Computed values

## GaN (space group P63mc), Co on Ga's site at the threading edge (a-type) dislocation, Burgers vector 1/3⟨11-20⟩, line along [0001], glide plane (1-100), core structure: 8 ring, one defect per 10.4 Å of line
HSE06 on r²SCAN geometries results
remark: the same calculation in r2SCAN missed its lab check in Si; the clean core has a lower form, which was corrected for
defect–dislocation interaction energy, attraction counted as positive, Fermi energy 0.65 eV above the valence band edge: 0.92 eV
defect–dislocation interaction energy, attraction counted as positive, Fermi energy 2.84 eV above the valence band edge: 0.89 eV

## aluminum arsenide (space group F$\bar{4}$3m, cubic), Fe_Al at the As core of the 30° Shockley partial dislocation, Burgers vector 1/6⟨112⟩, line along ⟨110⟩, glide plane (111), core structure: glide set, with its core atoms paired along the line, one defect per 16.1 Å of line
HSE06 on r²SCAN geometries results
remark: the same calculation in r2SCAN missed its lab check in Si; includes the potential of a charged line, which depends on the cell
defect–dislocation interaction energy at defect charge q = -1, with attraction counted as positive: 0.58 eV

## molybdenum (space group Im$\bar{3}$m, cubic), Ar solute substituting for Mo at the 71° mixed dislocation with Burgers vector 1/2⟨111⟩, b = 1/2⟨111⟩, line direction ⟨111⟩, slip plane (110), defect spacing of 8.1 Å along the line
GGA-PBEsol results
remark: the same calculation in r2SCAN missed its lab check in other metals
binding energy to the dislocation (positive = attractive): 1.81 eV

## tantalum (space group Im$\bar{3}$m, cubic), Ge solute substituting for Ta at the 71° mixed dislocation with Burgers vector 1/2⟨111⟩, b = 1/2⟨111⟩, line direction ⟨111⟩, slip plane (110), defect spacing of 8.5 Å along the line
r²SCAN on PBEsol geometries results
remark: this method missed its lab check
binding energy to the dislocation (positive = attractive): 0.97 eV